Simulation summary

We ran optB88-vdW on rev-vdW-DF2 geometries on an ordered monolayer of the thiol C12H26S (R-SH → RS* + ½ H2, R = dodecyl) on (100) face of bare copper (4.51 × 10¹⁴ molecules/cm², 2 per cell) (remark: not checked against measurements; without the metal adatoms that real thiolates bind) and found that its grafting energy per molecule from the vapour onto the ungrafted surface (favourable when negative) is -2.70 eV. We ran rev-vdW-DF2 on an ordered monolayer of the alkyne C8H6 (R-C≡CH → RCC* + ½ H2, R = phenyl) on (110) face of bare tungsten (4.04 × 10¹⁴ molecules/cm², 2 per cell) (remark: not checked against measurements) and found that its grafting energy per molecule from the vapour onto the ungrafted surface (favourable when negative) is -4.04 eV, its reaction energy per unit area relative to the uncoated surface and gas-phase molecules (negative = favorable) is -16.3 eV/nm² and its bare-surface work function Φ_0 is 5.07 eV. When an ordered monolayer of the thiol C6H5F9S (R-SH → RS* + H*, R = 1H,1H,2H,2H-perfluorohexyl, H* on a surface anion) on bare (0001) surface of α-Al2O3 (2.04 × 10¹⁴ molecules/cm², 2 per cell) is calculated with BEEF-vdW on rev-vdW-DF2 geometries (remark: not checked against measurements), the grafting energy per molecule from the vapour onto the ungrafted surface (favourable when negative) is -2.07 eV. We ran optB88-vdW on rev-vdW-DF2 geometries on an ordered monolayer of the aminosilane C6H17NSi (O-H* + R-SiMe2(NMe2) → O-SiMe2R* + HNMe2, R = ethyl) on SiO2(101) (α-cristobalite, 4.9 single Si-OH/nm²) (2.45 × 10¹⁴ molecules/cm², 2 per cell) (remark: not checked against measurements) and found that its grafting energy per molecule from the vapour onto the ungrafted surface (favourable when negative) is -1.20 eV. We ran BEEF-vdW on rev-vdW-DF2 geometries on an ordered monolayer of the thiol C2H6S (R-SH → RS* + H*, R = ethyl, H* on a surface anion) on pristine m-HfO2(-111) (2.29 × 10¹⁴ molecules/cm², 1 per cell) (remark: not checked against measurements) and found that its grafting energy per molecule from the vapour onto the ungrafted surface (favourable when negative) is -1.11 eV. When an ordered monolayer of the phosphonic acid C8H19O3P (R-PO(OH)2 → RPO3H* + ½ H2, R = octyl) on (111) face of bare silver (3.47 × 10¹⁴ molecules/cm², 1 per cell) is calculated with r²SCAN+rVV10 on rev-vdW-DF2 geometries (remark: not checked against measurements), the grafting energy per molecule from the vapour onto the ungrafted surface (favourable when negative) is -1.93 eV and the bare-surface work function Φ_0 is 4.56 eV. When an ordered monolayer of the phosphonic acid C10H6F17O3P (R-PO(OH)2 → RPO3H* + ½ H2, R = 1H,1H,2H,2H-perfluorodecyl) on (110) face of bare molybdenum (2.86 × 10¹⁴ molecules/cm², 1 per cell) is calculated with BEEF-vdW on rev-vdW-DF2 geometries (remark: not checked against measurements), the grafting energy per molecule from the vapour onto the ungrafted surface (favourable when negative) is -3.14 eV and the bare-surface work function Φ_0 is 4.79 eV. We ran rev-vdW-DF2 on an ordered monolayer of the alcohol C12H26O (R-OH → RO* + ½ H2, R = dodecyl) on (0001) face of bare ruthenium (3.97 × 10¹⁴ molecules/cm², 1 per cell) (remark: not checked against measurements) and found that its grafting energy per molecule from the vapour onto the ungrafted surface (favourable when negative) is -1.73 eV, its reaction energy per unit area relative to the uncoated surface and gas-phase molecules (negative = favorable) is -6.9 eV/nm² and its bare-surface work function Φ_0 is 5.34 eV. When an ordered monolayer of the carboxylic acid C9H18O2 (R-COOH → RCOO* + ½ H2, R = octyl) on bare Co(0001) (5.44 molecules per nm², 2 per cell) is calculated with rev-vdW-DF2 (remark: not checked against measurements), the grafting energy per molecule from the vapour onto the ungrafted surface (favourable when negative) is -1.59 eV, the reaction energy per unit area relative to the uncoated surface and gas-phase molecules (negative = favorable) is -8.6 eV/nm² and the bare-surface work function Φ_0 is 5.23 eV. When an ordered monolayer of the alkene C6H12 (Si-H* + R-CH=CH2 → Si-CH2CH2R*, R = butyl) on Si(111), with one H on each top Si atom (5.21 molecules per nm², 2 per cell) is calculated with rev-vdW-DF2 (remark: not checked against measurements), the grafting energy per molecule from the vapour onto the ungrafted surface (favourable when negative) is -1.35 eV and the reaction energy per unit area relative to the uncoated surface and gas-phase molecules (negative = favorable) is -7.0 eV/nm². We ran optB88-vdW on rev-vdW-DF2 geometries on an ordered monolayer of the phosphonic acid C6H2F5O3P (R-PO(OH)2 → RPO3H* + H*, R = pentafluorophenyl, H* on a surface anion) on unmodified Cu2O (111) surface (2.15 × 10¹⁴ molecules/cm², 2 per cell) (remark: not checked against measurements; a non-stoichiometric surface may be more stable; a proton has passed between the heads, so the equation gives their average form; includes a rearrangement of the surface) and found that its grafting energy per molecule from the vapour onto the ungrafted surface (favourable when negative) is -2.81 eV. When an ordered monolayer of the carboxylic acid C19H38O2 (R-COOH → RCOO* + ½ H2, R = octadecyl) on bare Au(111) (3.92 molecules per nm², 2 per cell) is calculated with rev-vdW-DF2 (remark: not checked against measurements; without the herringbone reconstruction), the grafting energy per molecule from the vapour onto the ungrafted surface (favourable when negative) is -1.18 eV, the reaction energy per unit area relative to the uncoated surface and gas-phase molecules (negative = favorable) is -4.6 eV/nm² and the bare-surface work function Φ_0 is 5.49 eV. When an ordered monolayer of the carboxylic acid C11H5F17O2 (R-COOH → RCOO* + ½ H2, R = 1H,1H,2H,2H-perfluorodecyl) on unmodified TiN (100) surface (3.74 × 10¹⁴ molecules/cm², 2 per cell) is calculated with rev-vdW-DF2 (remark: not checked against measurements), the grafting energy per molecule from the vapour onto the ungrafted surface (favourable when negative) is -2.80 eV, the reaction energy per unit area relative to the uncoated surface and gas-phase molecules (negative = favorable) is -10.4 eV/nm² and the bare-surface work function Φ_0 is 3.20 eV. We ran r²SCAN+rVV10 on rev-vdW-DF2 geometries on an ordered monolayer of the thiol C4H10S (R-SH → RS* + H*, R = butyl, H* on a surface anion) on pristine m-WO3(001) (3.69 × 10¹⁴ molecules/cm², 2 per cell) (remark: not checked against measurements; protons moved, so the layer isn't quite the equation's product) and found that its grafting energy per molecule from the vapour onto the ungrafted surface (favourable when negative) is -1.24 eV. We ran optB88-vdW on rev-vdW-DF2 geometries on an ordered monolayer of the thiol C11H24S (R-SH → RS* + H*, R = undecyl, H* on a surface anion) on pristine m-ZrO2(-111) (2.25 × 10¹⁴ molecules/cm², 1 per cell) (remark: not checked against measurements) and found that its grafting energy per molecule from the vapour onto the ungrafted surface (favourable when negative) is -2.68 eV. When an ordered monolayer of the silanetriol C2H8O3Si (O-H* + R-Si(OH)3 → O-Si(OH)2R* + H2O, R = ethyl) on β-Si3N4(0001) with 6.0 OH and 6.0 NH per nm² (2 molecules per nm², 1 per cell) is calculated with r²SCAN+rVV10 on rev-vdW-DF2 geometries (remark: not checked against measurements; the silanes aren't cross-linked), the grafting energy per molecule from the vapour onto the ungrafted surface (favourable when negative) is -0.81 eV. We ran optB88-vdW on rev-vdW-DF2 geometries on an ordered monolayer of the amine C4H11N (R-NH2 → RNH2*, R = butyl) on bare (101)-oriented anatase TiO2 substrate (3.45 × 10¹⁴ molecules/cm², 2 per cell) (remark: not checked against measurements) and found that its grafting energy per molecule from the vapour onto the ungrafted surface (favourable when negative) is -1.68 eV.